The (0001) surface plane of Zn3Li in P63/mmc (4.3 Å thick) was studied in PBEsol+D3(BJ), where its workfunction equals 3.9 eV.
The (110) surface plane of ordered Mg0.8Zn0.2O in C2/m (5.6 Å thick) was studied in rigid-ion Morse (force field), where its surface energy per unit area equals 2.3 J m⁻².
Within r2SCAN+D3(BJ)-ATM, ordered Ge0.5Si0.5P in Cm (remark: doubtful) is found to have a CBM effective mass of 0.37 m0.
Within PBE+D3, the (10-10) surface plane of CdMg2O3 in P-3m1 (5.4 Å thick) is found to have an electron affinity χ of 2.7 eV.
Within PET-OMat-S (machine-learned potential), ScAlBr4Cl2 in P-1 is found to have a ΔEf of -1.6 eV atom⁻¹.
Within revTPSS, VTaN2 in P-6 (remark: doubtful: it includes the strain energy of another functional's geometry) is found to have a ΔEf of -1.1 eV atom⁻¹.
Within rev-vdW-DF2, WTaSe2Te2 in P3m1 is found to have a unit cell dimension a of 3.488 Å and a c of 13.54 Å.
Within PET-OMAD-S (machine-learned potential), MoGe2 in Pnma is found to have a ΔEf of -0.3 eV atom⁻¹.